Computed values

When one Nb-for-Al substitution 5.7 Å deep in NiAl(100) with Al termination is calculated with rev-vdW-DF2, the Δz of Nb from the topmost clean-surface atoms (positive outward) is -5.69 Å, the off-centre displacement of the niobium atom is 0.04 Å, the shortest Nb–Ni distance is 2.53 Å, the shortest Nb–Al distance is 2.90 Å, the Bader charge on Nb is 0.96 e and the greatest distance moved by a host atom is 0.09 Å.
We ran RPBE ΔSCF on r2SCAN+rVV10 geometries on an N atom (in C9H24N3Ti; bonded to 2 C and Ti; one of 2 alike) of reacted Ti(NEtMe)4 (split into C9H24N3Ti (on Si and Ti) and C3H8N (on Ti)) on clean C54-TiSi2(001) (coverage 0.64 per nm²) (remark: its lab check passed, but had no case like this; the thin slab distorts; the surface is metastable, as it has a lower form; other products may be lower) and found that its N 1s binding energy (referenced to the Fermi level, calibrated to one measured line) is 397.83 eV.
We ran rev-vdW-DF2 on an isolated Ti adatom on the clean (010) surface of NiSi (space group Pnma, shortest axis b) (remark: the same calculation in r2SCAN+rVV10 missed its lab check on barriers; the adatom is metastable, as it's lower once it enters or rearranges the surface; it may sink or react before it hops; probably depends on the cell's size; the thin slab distorts; the surface is metastable, as it has a lower form) and found that its Ea for hopping along the fast-diffusion direction is 0.674 eV and its adatom migration barrier for hopping in the second most favourable direction is 1.927 eV.
We ran DFT-PBEsol on the band of the antisymmetric Si-O stretch of O bonded to C and Si (mixed with the O-C stretch of CH3 bonded to O; one mode per cell) at the reacting site after the step O-H* + SiPh(OMe)3 → O-SiPh(OMe)2* + MeOH on amorphous SiO2 surface carrying 4.1 × 10¹⁴ OH/cm² (1.5 nm² cell) (remark: one small patch, and a learned potential made the glass; the product may have lower forms) and found that its mean bond length ⟨r⟩ of the stretching bonds is 1.641 Å.
We ran r2SCAN+rVV10 on the band of the N-H stretch of NH bonded to two Si (one mode per cell) at the reacting site after the step N-H* + HfBr4 → N-HfBr3* + HBr on β-Si3N4(0001) with 6.0 NH2/nm² and 6.0 NH/nm² (1.5 nm² cell) (remark: the product may have lower forms) and found that its mean bond length ⟨r⟩ of the stretching bonds is 1.013 Å and its bond-parallel Cartesian force constant k∥ between the two bonded atoms is 41.0 eV/Å².
When Ca dissolved in molybdenum mononitride in Pnma (rich limits set by the pure elements or spontaneous vacancies, ignoring other compounds) is calculated with RPBE on r2SCAN geometries (remark: the same calculation in r2SCAN missed its lab check; the perfect host can distort, which makes this less sure; this route is in doubt), the activation energy for Mo-vacancy-mediated diffusion at equilibrium under Mo-rich conditions, referenced to the most stable site is 2.95 eV and the activation energy for Mo-vacancy-mediated diffusion at equilibrium under N-rich conditions, referenced to the most stable site is 2.51 eV.
We ran r2SCAN+rVV10 on wurtzite-structure ZnO containing 25 at.% sodium and 25 at.% indium relative to total cations (stress-free, one quasi-random Zn24Na12In12O48 cell) and found that its volumetric mass density is 5.300 g/cm3, its effective polar-mode frequency perpendicular to the c-axis is 313 1/cm and its effective polar phonon frequency parallel to c is 259 1/cm.
We ran HSE06 on r2SCAN geometries on an O atom (bonded to 1 In and 2 Ga at 1.84 to 2.12 Å) in a-InGaO (In:Ga = 1:5) (defect-free, quenched sample 8) (remark: such values missed their lab check; a learned potential made the glass) and found that its ¹⁷O C_Q is 5.20 MHz.